{"formula": "MnNi7As2", "sg": "I4/mmm", "case": "(001) surface", "xc": "r2SCAN", "surface energy γ [J m⁻²]": 1.41}
{"formula": "Zr3Al3N", "sg": "Fd-3m", "case": "(111) surface", "xc": "r2SCAN", "surface energy γ [J m⁻²]": 1.70}
{"formula": "orthorhombic Ni₂La₃Si₃", "sg": "Cmcm", "case": "(010) surface, no spin", "xc": "r2SCAN", "surface energy γ [J m⁻²]": 0.91}
{"formula": "monoclinic Sc₅Ge₂", "sg": "C2/c", "case": "(111̄) surface", "xc": "r2SCAN", "surface energy γ [J m⁻²]": 1.33}
{"formula": "tetragonal SnCdCu₂Te₄", "sg": "I4̄", "case": "(102) surface", "xc": "r2SCAN", "surface energy γ [J m⁻²]": 0.37}
{"formula": "Zr2Co3Ga", "sg": "P63/mmc", "case": "(10-12) surface", "xc": "r2SCAN", "surface energy γ [J m⁻²]": 1.99}
{"formula": "olivine-type ScLiSiO₄", "case": "(101) surface", "xc": "r2SCAN+rVV10", "surface energy γ [J m⁻²]": 1.34}
{"formula": "Ag2ZnIn2S5", "sg": "Cm", "case": "(001) surface", "xc": "r2SCAN", "remark": "may be polar", "surface energy γ [J m⁻²]": 0.48}
{"formula": "Rb2HgSnS4", "sg": "C2", "case": "(10-1) surface", "xc": "r2SCAN", "surface energy γ [J m⁻²]": 0.29}
{"formula": "tetragonal WVTa", "sg": "P4/nmm", "case": "(111) surface", "xc": "r2SCAN", "surface energy γ [J m⁻²]": 2.96}
{"formula": "monoclinic SnAg₂Te₃", "sg": "Cc", "case": "(113) surface", "xc": "r2SCAN+rVV10", "surface energy γ [J m⁻²]": 0.43}
{"formula": "perovskite LuGaO3", "sg": "Pnma", "case": "(121) surface", "xc": "r2SCAN", "surface energy γ [J m⁻²]": 1.49}
{"formula": "orthorhombic GaHoCaO₄", "sg": "Pnma", "case": "(121) surface", "xc": "r2SCAN", "remark": "may be polar", "surface energy γ [J m⁻²]": 1.50}
{"formula": "CuGa2AsS2", "sg": "I-4m2", "case": "(116) surface", "xc": "r2SCAN", "surface energy γ [J m⁻²]": 0.54}
{"formula": "Mg18Zn8FeO27", "sg": "C2/m", "case": "(11-1) surface", "xc": "r2SCAN", "surface energy γ [J m⁻²]": 1.00}
{"formula": "orthorhombic ZnMg₂S₃", "sg": "Cmc2₁", "case": "(110) surface", "xc": "r2SCAN+rVV10", "surface energy γ [J m⁻²]": 0.67}